First-principles data

According to r²SCAN, Ir3In2Al (P4/mmm) (remark: without LO-TO splitting) has a highest zone-center phonon of 364 cm⁻¹.

At the PBEsol level, ordered Ba0.75Ca0.25 (No. 139) (in the Ba3Sr lattice) shows a resistivity times mean free path, ρλ (in the basal plane) of 34.29 10⁻¹⁶ Ω m² and a resistivity times mean free path, ρλ (along c) of 31.38 10⁻¹⁶ Ω m².

At the PBEsol level, Cu3Sn (No. 194) ((0001)-plane biaxial strain: +1%) shows a lowest optical phonon at the zone centre (negative if imaginary) of 81.00 cm⁻¹.

According to r2SCAN+rVV10, Ga3AlAs2Sb2 (No. 25) has a formation energy of -0.31 eV per atom.

At the optB88-vdW level, Rh2Cu3 (No. 139) shows a density of states within about 0.2 eV of the Fermi level of 1.289 states/eV per atom, a spin polarisation near the Fermi level of -13.62 % and a largest spin moment on one atom of 0.310 μB.

At the HSE06 level, Ni2CuGa3 (No. 164) (in the Ni2CuAl3 lattice) shows a density of states within about 0.2 eV of the Fermi level of 0.209 states/eV per atom.

At the r²SCAN level, L11 PtCu (R-3m) shows a volume of 13.6 Å³ per atom.

At the r²SCAN level, SnTe3 (P4/mmm) (remark: doubtful) shows a density of states within about 0.2 eV of the Fermi level of 0.488 states/eV per atom and a mean Fermi velocity of 9.738 10⁵ m/s.

According to PBEsol, B20 CoGe has a lowest optical phonon at the zone centre (negative if imaginary) of 143.1 cm⁻¹.

At the rVV10 level, Sn3O4 (P21/c) (+3.6% biaxial strain in the (100) plane, other dimensions held) shows an energy relative to the unstrained cell of 19.00 meV/atom and a mean in-plane stress, positive in tension of 4.509 GPa.

At the PBEsol level, Ga5BP6 (Pmm2) shows an electron effective mass of 0.56 electron masses.

According to r²SCAN, SnC (No. 136) (remark: doubtful) has a static dielectric constant of 12.5.